In the lab, Te (P3121) shows a = 4.457, c = 5.927 Å (hexagonal). Calculations on trigonal Te (P3121) with LAK yield a lattice constant a of 5.012 Å and a lattice parameter c of 5.843 Å.